Simulation summary

ordered Ge0.8Si0.2C in R3m, rhombohedral was studied in SevenNet-0 (machine-learned potential) (remark: doubtful: it includes the strain energy of another functional's geometry), where its formation energy per atom equals 0.83 eV per atom.
PbIn2 in Fm-3m, cubic was studied in r2SCAN+D3(BJ) (remark: doubtful: it includes the strain energy of another functional's geometry), where its formation energy per atom equals 0.11 eV per atom.
Within HSE06, LiGdMg2 in I4/mmm, tetragonal is found to have a formation energy per atom of 0.01 eV per atom.
Within MS-B86bl, NiCo5Pd4 in P-6m2, hexagonal (remark: doubtful: it includes the strain energy of another functional's geometry) is found to have a formation energy per atom of 0.04 eV per atom.
Within r2SCAN, LiFeO2 (lithium iron dioxide) in I4_1/amd, tetragonal (remark: doubtful: it includes the strain energy of another functional's geometry) is found to have a formation energy per atom of -1.83 eV per atom. Experimentally, LiFeO2 (cubic, Fm-3m) has a formation enthalpy of -769 kJ/mol, or -1.993 eV/atom (298 K).
Within HSE06, In2Bi2AgAu3 in Fmmm, orthorhombic (remark: doubtful: it includes the strain energy of another functional's geometry) is found to have a formation energy per atom of 0.03 eV per atom.
Within r2SCAN, ordered Sr3Sn0.5Si0.5O in P4/mmm, tetragonal is found to have a formation energy per atom of -1.60 eV per atom.
Nb2MoIr in P4/mmm was studied in LDA, where its formation energy per atom equals -0.28 eV per atom.
Ag2Co3Mo3 in Pmm2, orthorhombic was studied in PBEsol, where its formation energy per atom equals 0.50 eV per atom.
Within PBEsol, Sn5Si4C in Imm2, orthorhombic is found to have a formation energy per atom of 0.41 eV per atom.
Fe2RhCo2NiGa2 in P-4m2 was studied in PBEsol, where its formation energy per atom equals -0.24 eV per atom.
Within PBEsol, V2CdCaO7 in C2, monoclinic is found to have a formation energy per atom of -2.41 eV per atom.